Computed values

We ran r²SCAN+rVV10 on the reaction W-O + H2O → W-OH + H-O of one molecule with one W-O bond in WO3 in non-crystalline form (at one 1.84 Å bond picked for a low product, with the attacked W bonded to 4 O, and the leaving O to 2 W at an angle of 122° to the bond, at the transition state) (remark: a learned potential made the glass; other bonds change too; its cells are open ones, with large voids) and found that its q_Bader(attacked W) is 2.94 e, its net Bader charge on the departing O is -1.18 e, its Bader effective charge of the O atom originating from the molecule is -1.20 e and its Bader charge on the transferred H atom is 0.66 e.